α-cristobalite SiO2(101) with 4.9 single silanols per nm², band of the bend of OH bonded to Si (mixed with the motion of the slab's own bonds; Si-O stretch of OH bonded to Si; the lower in wavenumber of 2 such; 2 modes per cell) at the reacting site after the step O-HfCl3* + HCOOH → O-HfCl2(O2CH)* + HCl (earlier: HfCl4 binds at O-H and loses Cl as HCl), 1.6 nm² cell | PBEsol (remark: such values missed their lab check in r2SCAN+rVV10; another conformer than in r2SCAN+rVV10; the product may have lower forms; less sure, as it couples to atoms that were held) | intensity-weighted average harmonic wavenumber: 862 cm-1
Si substituting for Al at the coincidence interface of Al3Sc(111) with Si-terminated 3C-SiC(111), one solute atom per 1.16 nm², matched at 4:13 surface cells, rotated by 13.9°, SiC strained by 4.1% and 4.1% | RPBE (remark: the same calculation in r2SCAN missed its lab check; an idealized interface, with no sites tried inside the SiC; the conductor would break within itself first) | effect of solute on work of separation, per solute atom, Rice-Wang (positive = cohesion-enhancing, negative = embrittling), Al3Sc-side fracture surface carrying the solute: -0.13 eV